{"compound": "reaction Ru(cymene)(tmm)* → Ru(cymene)* + tmm* on Ru(0001) precovered with 7.5 NH per nm²", "system": "1.59 nm² cell, cymene: p-cymene, tmm: trimethylenemethane", "method": "harmonic transition-state theory on RPBE//rev-vdW-DF2", "remark": "the layer has a lower arrangement that the search missed; the layer rearranges into a lower form than its reference; only an estimate, as no saddle converged; may be too fast, as any rise to the separated fragments isn't counted", "log10 of the reaction probability per collision from the gas (300 °C, if the layer doesn't block it)": -43.9}